DFT results

Task: estimate the PBEsol ΔSCF on r2SCAN+rVV10 geometries result for a Cl atom (bonded to 3 Ru of the surface) of the adsorbed product of the step TiCl4 → TiCl3* + Cl* on uncovered (0001) face of ruthenium (coverage 0.99 per nm²) (remark: not checked against measurements; the product may have lower forms).
Answer: Cl 2p3/2 binding energy shift relative to Cl bonded to Ti in gas-phase TiCl4 (work function of the adsorbate-free surface added) -1.81 eV